{"compound": "amorphous GaZnO_x (Ga/Zn = 2/1)", "system": "Ga atom (neighbours O at 1.83, 1.83 and 1.86 Å; H at 1.63 Å; nearest metal Zn at 3.07 Å; 1.63 Å from the defect) at interstitial H (charge -1; as H on metal; nearest metals Ga at 1.6 Å, Zn at 1.8 Å, Ga at 3.0 Å, Ga at 3.1 Å and Ga at 3.2 Å)", "method": "LAK on r2SCAN geometries", "remark": "such values missed their lab check; a learned potential made the glass; usually not the lowest form at this charge; includes a lasting rearrangement of the glass", "⁷¹Ga NMR quadrupolar coupling parameter C_Q [MHz]": 10.8, "EFG asymmetry parameter η": 0.79}
{"compound": "amorphous InGaO_x (In/Ga = 1/1)", "system": "Ga atom (with a share of the trapped electrons; neighbours O at 1.91, 1.92, 2.04 and 2.08 Å; nearest metal Ga at 3.00 Å; 1.52 Å from the defect) at an O vacancy (charge 0; the missing O was bonded to 3 In and 1 Ga; nearest metals Ga at 1.5 Å, In at 2.0 Å, In at 2.4 Å, In at 2.5 Å and Ga at 3.5 Å)", "method": "HSE06 on r2SCAN geometries", "remark": "such values missed their lab check; a learned potential made the glass", "⁷¹Ga NMR quadrupolar coupling parameter C_Q [MHz]": -18.5, "EFG asymmetry parameter η": 0.42}